Simulation summary

compound; symmetry; system; method; remark; result
TiTa; Cmmm; (010) surface, 18.6 Å film; DFT-PBE; -; surface energy γ 2.06 J/m^2
SnBi; -; (001) film, about 10 Å thick, with Al for the outermost Sn; DFT-PBEsol; doubtful; average DOS within approximately ±0.2 eV of the Fermi level 0.558 states/eV per atom